When TiO2 in the rutile structure with N on 1 of the O sites and H on 1 of the interstitial sites in 16 formula units (most stable ordering identified (Cm), optimized at zero stress) is calculated with r²SCAN+rVV10 (remark: not checked against measurements; the rutile cell can't hold a distortion that may lower it), the average H–ligand bond length is 1.027 angstrom, the shortest H–ligand distance is 1.027 angstrom and the H effective coordination number is 1.